HSE12s predicts that a nanosheet of Mn2SSe2 (two layers, parallel, Se over Se) has an E_vac − E_F of 6.1 eV.

WC gives CaCuBi [F-43m] (remark: doubtful: it includes the strain energy of another functional's geometry) a formation energy of -0.5 eV/atom.

TASK gives Rb2Al2BiAsH2 [Pc] (2 + 2 superlattice) (remark: doubtful) a m_h* (harmonic average over directions) of 0.309 m_e.

hybrid DFT (HSE06) gives Pd3CuIn [C2/c] a calculated band-gap energy of 0.0 eV.

PET-MAD-S 1.6 (machine-learned potential) predicts that HfBi2 [P4/nmm] has a C44 of 11.53 GPa, a Poisson's ratio (Hill) of 0.364, an aggregate compressional wave velocity V_P of 3.075 km/s, a polycrystalline shear wave velocity of 1.421 km/s and a Θ_D (elastic) of 158.8 K.

DFT (PBEsol) gives TaV5 [P-3m1] a V/N of 14 Å3/atom.

TPSS gives RbK2Cu3P2 [R-3m] a calculated band-gap energy of 1.4 eV.

DFT (r2SCAN) gives Sr2MnZnO2SeS [P3m1] (1 + 1 superlattice) a mass per unit volume of 4.454 g/cm^3, a nearest-neighbor distance averaged over all atoms of 2.185 Å, an a of 4.012 Å, a length of lattice vector c of 11.73 Å, a mean interatomic distance between sulfur and its 3 nearest neighbouring atoms of 2.475 Å and a mean interatomic distance between selenium and its 3 nearest neighbouring atoms of 2.505 Å.

DFT (PBEsol) gives rock-salt indium phosphide a formation energy of 0.0 eV/atom. In experiments on InP (cubic, F-43m), the formation enthalpy is -85 kJ/mol.

DFT (PBEsol) gives ordered ScAs0.5Sb0.5 [R-3m] a V/N of 22 Å3/atom.

WC predicts that AgCuAl2Se2Te2 [C2] has a calculated band-gap energy of 1.0 eV.

DFT (r2SCAN) gives U2CuAuSn2 [P-6m2] (1 + 1 superlattice) a calculated band-gap energy of 0.0 eV.